1. CaCo2As2 (I4/mmm), (1 0 1) slab, 3.7 Å thick film: PBE surface formation energy 0.94 J/m^2
2. GaTaO4 (I4_1/amd): PBEsol a-axis length 6.427 Å, c-axis lattice parameter 6.401 Å, ρ 7.905 g/cm^3, average nearest-neighbor distance 1.844 Å, smallest interatomic separation 1.810 Å
3. ordered PbGeSe1.5Te1.5 (Cm): LDA average Se nearest-neighbor distance 2.642 Å
4. NbW2Mo3S6Se6 (P-62m): rev-vdW-DF2 (remark: doubtful) DOS within ~0.4 eV of EF 0.197 states/eV per atom
5. LiOH, neutral H vacancy in a sheet, 24-atom cell: r2SCAN vertical distance between the top and bottom atoms 3.600 Å, average outward displacement of the defect's nearest neighbors 0.142 Å, maximum atomic displacement in the host lattice 0.142 Å
6. ordered NbAs0.5P0.5 (Pc), (0 1 0) slab, 9.6 Å thick film: SevenNet-0 (machine-learned potential) surface formation energy 1.38 J/m^2
7. gamma′-WCo3, (1 1 1) slab, 4.1 Å thick film: SevenNet-0 (machine-learned potential) surface formation energy 2.46 J/m^2
8. Cr3Si (Fm-3m), (1 1 0) slab, 8.0 Å thick film: PBEsol (remark: doubtful) net spin moment 0.41 μB/atom
9. ordered Mg0.5Zn0.5Se (P3m1), (11-20) slab, 8.3 Å thick film: PBE average nearest-neighbor distance 2.465 Å, separation of the film's two opposite outermost atomic planes 6.725 Å, smallest interatomic separation 2.397 Å
10. Si3CGe2 (Imm2), (1 0 0) slab, 7.2 Å thick film: PBEsol (remark: doubtful) DOS within ~0.2 eV of EF 0.148 states/eV per atom
11. Co9S8 (I4/mmm): PBE DOS within ~0.4 eV of EF 0.448 states/eV per atom
12. 1:2 ordered perovskite Ba3MgNb2O9, neutral missing O atom (next to 1 Mg and 1 Nb), 30 atoms per supercell, pure elements as reference: LDA (remark: doubtful: it includes the strain energy of another functional's geometry) E_form 6.82 eV